Simulation summary

At the r2SCAN level, Mg8AuAl2 in Immm shows a width of the energy range where the principal components of Re ε differ in sign of 0.00 eV and a ⟨ε2^inter⟩ (800–2500 nm) of 47.